Formula; Symmetry; Theory; Remark; Result
F-43m GaP(110)/F-43m ZnSe(110) heterojunction; -; r2SCAN+rVV10 with HSE06 band edges; -; "valence offset (film less substrate) 0.397 eV; conduction offset (film less substrate) 0.268 eV"
Cmcm KCuO2(110)/R-3 Ba2BiSbO6(0001) heterojunction; -; r2SCAN+rVV10 with HSE06 band edges; -; "valence offset (film less substrate) -1.57 eV; conduction offset (film less substrate) -1.33 eV"
monoclinic ZnMg2S3; No. 9; HSE06; -; computed least direct gap 4.14 eV
P4_2/mnm TiO2(110)/F-43m CdS(110) heterojunction; -; r2SCAN+rVV10 with HSE06 band edges; -; "valence offset (film less substrate) -1.98 eV; conduction offset (film less substrate) -0.717 eV"
I-43d Sc4C3(110) on Fm-3m Xe(110); -; r2SCAN+rVV10 with HSE06 band edges; -; "valence offset (film less substrate) 6.94 eV; conduction offset (film less substrate) 0.939 eV"
Fm-3m TiN(100) on P-3m1 SrZn2P2(0001); -; r2SCAN+rVV10; this method failed a lab check: work of separation; work of separation 0.825 J/m²
P31c Ge3N4(10-10)/I-42d CuGaSe2(101) heterojunction; -; r2SCAN+rVV10 with HSE06 band edges; -; "valence offset (film less substrate) -1.26 eV; conduction offset (film less substrate) 1.20 eV"
F-43m BeS(110) on Pnnm RuAs2(010); -; r2SCAN+rVV10; -; "work of separation 0.277 J/m²; shortest distance across 2.27 Å; interface dipole -0.109 eV"
I4/mmm Pt2Si(100) on I-42m Cu2CdGeTe4(001); -; r2SCAN+rVV10 with HSE06 band edges; this method failed a lab check: a barrier's change between two metals on one substrate; "electron barrier 0.305 eV; hole barrier 0.220 eV"
P-3m1 MgI2(0001) on I4/mmm La2O2Te(101); -; r2SCAN+rVV10; -; "work of separation 0.282 J/m²; shortest distance across 3.43 Å; interface dipole 0.114 eV"
P-3m1 BaMg2As2(0001) on C2/m As2Te3(201); -; r2SCAN+rVV10; -; "work of separation 0.376 J/m²; shortest distance across 2.67 Å; interface dipole -0.391 eV"
P-3m1 BaMg2P2(10-11)/Fm-3m GeTe(100) heterojunction; -; r2SCAN+rVV10 with HSE06 band edges; -; "valence offset (film less substrate) -0.976 eV; conduction offset (film less substrate) 0.499 eV"
P-3m1 PtSe2(0001) on P63/mmc Ru(10-11), fit 4; -; r2SCAN+rVV10; -; "work of separation 2.05 J/m²; shortest distance across 2.36 Å; contact potential -0.101 eV"
P2_1/m ZrSe3(001) on R-3c Ba3W2O9(11-23); -; r2SCAN+rVV10; -; "work of separation 0.256 J/m²; shortest distance across 2.99 Å; interface dipole -0.171 eV"
P6_3/mmc ZrNi3(10-10) on Fm-3m PbSe(100), fit 3; -; r2SCAN+rVV10; -; "shortest distance across 2.31 Å; interface dipole -0.180 eV"
junction between β-Al0.25In0.25Ga1.5O3 and β-In0.5Al0.5GaO3 (substrate: β-Al0.25In0.25Ga1.5O3(001)); -; a dielectric-dependent hybrid + spin-orbit coupling; this method failed a lab check: barrier for holes; hole barrier from the first layer into the second -0.172 eV
Pd on an Al2O3 substrate; -; r²SCAN; "a learned potential made the glass; this method failed a lab check: effective work function on HfO₂"; effective work function 5.03 eV
W3Rh on an Al2O3 substrate; -; r2SCAN with HSE06 band edges; "a learned potential made the glass; doubtful"; hole barrier 4.12 eV
Fd-3m ZnFe2O4(110) on Pnma LaScO3(001); -; r2SCAN+rVV10; -; "work of separation 2.42 J/m²; shortest distance across 1.89 Å; interface dipole 1.45 eV"
I4/mmm TiAl3(101) on Cmmm BiTi8O7(010); -; r2SCAN+rVV10; -; "work of separation 1.98 J/m²; shortest distance across 2.64 Å; contact potential 1.34 eV"
R-3m Pt2Te3(0001) on Pbcn W2C(101); -; r2SCAN+rVV10; -; "work of separation 1.99 J/m²; shortest distance across 2.62 Å; contact potential 0.431 eV"
MgI2 on Mo0.5W0.5S2; -; r2SCAN+rVV10; -; "binding energy 12.4 meV/Å²; spacing 3.70 Å; interface dipole -0.0895 eV"
ScFe6Ga6; Immm; r²SCAN; -; bulk modulus 134 GPa
P-3m1 TiSe2(0001) on Pm-3m BaNbO3(100); -; r2SCAN+rVV10; -; "work of separation 1.52 J/m²; shortest distance across 3.11 Å; contact potential 3.18 eV"
Pmmn Cu3Sn(001) on Fm-3m VN(100); -; r2SCAN+rVV10; -; "work of separation 1.01 J/m²; shortest distance across 2.08 Å; contact potential 0.926 eV"
tetragonal TiScAs; No. 129; r²SCAN; -; formation energy -1.12 eV per atom
CsCl-type thorium monotelluride; -; r2SCAN+rVV10; -; magnetic moment 0.00 μB per atom
P4/nmm BaHI(001) on Ia-3 Sc2O3(100); -; r2SCAN+rVV10; -; "work of separation 0.702 J/m²; shortest distance across 2.43 Å; interface dipole -0.244 eV"
Cd on AlGaSb2(001); -; r2SCAN with HSE06 band edges; "this method failed a lab check: a barrier's change between two contacts on one III–V crystal; this method failed a lab check: a barrier's change between two nitrides or other such compounds on Si or Ge"; "electron barrier 0.664 eV; hole barrier 0.184 eV"
Ia-3 Pr2O3(110)/Pm-3m BaSnO3(110) heterojunction; -; r2SCAN+rVV10 with HSE06 band edges; 4f levels left out; "valence offset (film less substrate) 0.729 eV; conduction offset (film less substrate) 3.19 eV"
P4/mbm V3B2(100) on Fm-3m SrO(100); -; r2SCAN+rVV10 with HSE06 band edges; this method failed a lab check: a barrier's change between two metals on one substrate; "electron barrier 0.833 eV; hole barrier 3.94 eV"
Ru-doped Pt at 900 K; -; r²SCAN; -; "free energy of segregation to grain boundaries 0.082 eV; segregation energy at the deepest site -0.165 eV; volume added per dissolved atom -1.81 Å³"